First-principles data

## cubic perovskite SrSnO3, biaxially strained by +3% in the (111) plane, cell otherwise fixed
HSE03 results
remark: doubtful
direction-averaged hole mass m_h (harmonic mean): 1.163 m_0

## C26H8Br2F14N2O4 (P-1)
OFR2 results
remark: doubtful
direction-averaged hole mass m_h (harmonic mean): 4.487 m_0

## CsH5P2O8 (P-1), (100) plane strained biaxially by +3%
DFT (PBEsol) results
remark: doubtful
direction-averaged hole mass m_h (harmonic mean): 8.536 m_0

## Tl2CaPbBr6 (Fm-3m)
DFT (PBEsol) results
direction-averaged hole mass m_h (harmonic mean): 0.917 m_0

## AuCl3 (P21/c), (001) plane strained biaxially by +1%
r²SCAN+D3(BJ) results
remark: doubtful
direction-averaged hole mass m_h (harmonic mean): 2.429 m_0

## LaGaH4F2 (I4/mmm), on the lattice of LuGaH4F2
DFT (PBEsol) results
direction-averaged hole mass m_h (harmonic mean): 0.463 m_0

## C3NH5Br, sheet
hybrid DFT (HSE06) results
remark: doubtful
direction-averaged hole mass m_h (harmonic mean): 4.549 m_0

## ScOF (Pmmn)
r²SCAN+D3(BJ) results
remark: doubtful
direction-averaged hole mass m_h (harmonic mean): 1.452 m_0

## Cd3Zn2Se2Te3 (R3m), sheared by +4.5% between the [1-100] and [0001] axes
WC results
direction-averaged hole mass m_h (harmonic mean): 0.183 m_0

## CS2 (Pa-3)
rev-vdW-DF2 results
direction-averaged hole mass m_h (harmonic mean): 1.607 m_0
Voigt–Reuss–Hill shear modulus: 3.06 GPa
VRH Young's modulus: 7.96 GPa
c11: 9.41 GPa
c12: 5.24 GPa

## ordered Cd0.75Mg0.25S (R-3m)
DFT (PBEsol) results
remark: doubtful
direction-averaged hole mass m_h (harmonic mean): 0.617 m_0

## CFN (P4/nmm)
r²SCAN+D3(BJ) results
remark: doubtful
direction-averaged hole mass m_h (harmonic mean): 2.606 m_0